Computed values

MS-B86bl gives monoclinic La8Cu2Ag [#12] (-2.4% isotropic strain within the (010) plane) a density of states within about 0.4 eV of the Fermi level of 1.041 states/eV per atom.